At the r²SCAN on HSE06 geometries level, C(Si)-Co(i) in c-Si (charge 0, spin 1/2, about C2v symmetry, nucleus: C with 4 Si at 1.97 to 1.99 Å, part of the defect, 3.12 Å from the atom with the most spin) shows a net spin within the atom's Voronoi cell of -0.025 electrons.